amorphous Al2O3 with 7.2 F per nm², reaction MoF6 → MoF5* + F*, 1.11 nm² cell, gas at 10 Pa
functional: transition-state theory on ωB97M-V//r²SCAN+rVV10
remark: r2SCAN+rVV10 missed its lab check on sticking probabilities; a lower, reacted state exists; one patch of a glass that a learned potential made; the slab has a lower form
log10 of the reverse rate constant in s⁻¹ at 250 °C: 11.6

clean W(110) surface, reaction MoCl5 → MoCl4* + Cl* at a full inhibitor layer of trimethoxy(phenyl)silane (bound by SiPh(OMe)3 → SiC9H13O3* + ½ H2; 1.3 per nm²), less one molecule per cell,, at a gas pressure of 10 Pa, in a 1.48 nm² simulation cell
functional: transition-state theory on r²SCAN+rVV10
remark: not checked against measurements; an unconfirmed saddle; other bonds change too; with estimated vibrations
log10 of the reverse rate constant in s⁻¹ at 400 °C: 11.4

clean TiN(100), reaction MoO2Cl2 → MoO2Cl* + Cl* at a full inhibitor layer of benzenethiol (bound by PhSH → C6H5S* + ½ H2; 2.8 per nm²), at a gas pressure of 10 Pa, in a 1.78 nm² simulation cell
functional: transition-state theory on optB88-vdW//r²SCAN+rVV10
remark: not checked against measurements; from a constrained structure, not a true saddle; the inhibitors move aside, over an unknown barrier; with estimated vibrations
log10 of the reverse rate constant in s⁻¹ at 400 °C: 11.0
base-10 logarithm of the per-site forward rate in s⁻¹ at 400 °C, assuming no reverse reaction: 4.2

amorphous SiO₂ film surface with an areal OH density of 4.1/nm², reaction O-H* + Hf(MeCp)2Me2 → O-Hf(MeCp)2Me* + CH4 (Hf(MeCp)2Me2 = dimethylbis(methylcyclopentadienyl)hafnium) at a full inhibitor layer of (dimethylamino)trimethylsilane (bound by SiMe3(NMe2) + H* → SiC3H9* + C2H7N; 2.8 per nm²), at a gas pressure of 10 Pa, in a 1.45 nm² simulation cell
functional: transition-state theory on r²SCAN+rVV10
remark: not checked against measurements; a spectator ligand has slipped on or left its metal; from a constrained structure, not a true saddle; one patch of a glass that a learned potential made; the slab has a lower form; with estimated vibrations
log10 of the reverse rate constant in s⁻¹ at 250 °C: 3.1

clean Ru(0001) surface, reaction HfCp(NMe2)3 → C11H22HfN3* + H* (by C-H scission; HfCp(NMe2)3 = (cyclopentadienyl)tris(dimethylamido)hafnium) at a full inhibitor layer of iodoethane (bound by EtI → C2H4* + I* + ½ H2; 2.5 per nm²), at a gas pressure of 10 Pa, in a 1.57 nm² simulation cell
functional: transition-state theory on rev-vdW-DF2//r²SCAN+rVV10
remark: not checked against measurements; a product has no bond to the surface, and might desorb; an unconfirmed saddle; with estimated vibrations
log10 of the reverse rate constant in s⁻¹ at 250 °C: 11.1

clean Mo(110) surface, reaction Mo(NtBu)2(NMe2)2 → Mo(NtBu)2(NMe2)* + NMe2* (Mo(NtBu)2(NMe2)2 = bis(tert-butylimido)bis(dimethylamido)molybdenum) at a full inhibitor layer of acetylacetone (enol) (bound by Hacac → C5H7O2* + ½ H2; 3.3 per nm²), less one molecule per cell,, at a gas pressure of 10 Pa, in a 1.54 nm² simulation cell
functional: transition-state theory on rev-vdW-DF2//r²SCAN+rVV10
remark: not checked against measurements; a product has no bond to the surface, and might desorb; with estimated vibrations
log10 of the reverse rate constant in s⁻¹ at 250 °C: -0.1

amorphous HfO2 with 6.7 OH per nm², reaction [C6H5S]* + HfCl4 → Cl* + [C6H5S]HfCl3 at a full inhibitor layer of benzenethiol (bound by PhSH + OH* → C6H5S* + H2O; 4.2 per nm²), less one molecule per cell,, 1.19 nm² cell, gas at 10 Pa
functional: transition-state theory on optB88-vdW//r²SCAN+rVV10
remark: not checked against measurements; from a constrained structure, not a true saddle; in the adsorbed product the ligand only bridges to the surface; one patch of a glass that a learned potential made; the products lie above the transition state; with estimated vibrations
log10 of the reverse rate constant in s⁻¹ at 250 °C: 10.9

hydroxylated w-ZnO(0001) with 5.6 bridging OH nm⁻², reaction MoO2Cl2 → MoO2Cl* + Cl*, at a gas pressure of 10 Pa, in a 1.08 nm² simulation cell
functional: transition-state theory on HSE06-D3(BJ)//r²SCAN+rVV10
remark: r2SCAN+rVV10 missed its lab check on sticking probabilities; a higher saddle may lie on the way; a lower path may exist; other bonds change too; the polar slab has an unscreened field
log10 of the reverse rate constant in s⁻¹ at 250 °C: 10.2

amorphous Si₃N₄, surface groups: 4.3 NH₂/nm² + 4.3 NH/nm², reaction N-H* + Zr(NMe2)4 → N-Zr(NMe2)3* + HNMe2 (Zr(NMe2)4 = tetrakis(dimethylamido)zirconium), at a gas pressure of 10 Pa, in a 1.16 nm² simulation cell
functional: transition-state theory on optB88-vdW//r²SCAN+rVV10
remark: r2SCAN+rVV10 missed its lab check on sticking probabilities; crowded by its periodic images; includes a surface proton's move; its edge-sharing tetrahedra may be unusually reactive; one patch of a glass that a learned potential made; the slab has a lower form
log10 of the reverse rate constant in s⁻¹ at 250 °C: 12.7

hydroxylated (1̄11) surface of monoclinic ZrO₂, with 4.5 bridging OH groups per nm², reaction O-H* + SiMe3(NMe2) → O-SiMe3* + HNMe2 (SiMe3(NMe2) = (dimethylamino)trimethylsilane), at a gas pressure of 10 Pa, in a 1.33 nm² simulation cell
functional: transition-state theory on optB88-vdW//r²SCAN+rVV10
remark: r2SCAN+rVV10 missed its lab check on sticking probabilities
log10 of the reverse rate constant in s⁻¹ at 250 °C: -1.5
log10 γ (γ = reaction probability per collision) at 250 °C: -5.0

native copper oxide modeled as Cu₂O(100) with 5.6 bridging OH nm⁻², reaction [C6H6N]* + HfCl4 → Cl* + [C6H6N]HfCl3 at a full inhibitor layer of aniline (bound by aniline + OH* → C6H6N* + H2O; 4.2 per nm²), at a gas pressure of 10 Pa, in a 1.43 nm² simulation cell
functional: transition-state theory on HSE06-D3(BJ)//r²SCAN+rVV10
remark: not checked against measurements; from a constrained structure, not a true saddle; in the adsorbed product the ligand only bridges to the surface; with estimated vibrations
log10 of the reverse rate constant in s⁻¹ at 250 °C: 7.5

clean Cu(111) surface, reaction BuNH2 → C4H10N* + H* (by C-H scission; BuNH2 = butylamine), at a gas pressure of 10 Pa, in a 0.88 nm² simulation cell
functional: transition-state theory on rev-vdW-DF2//r²SCAN+rVV10
remark: this method missed its lab check on sticking probabilities; the product is barely a minimum
log10 of the reverse rate constant in s⁻¹ at 250 °C: 12.5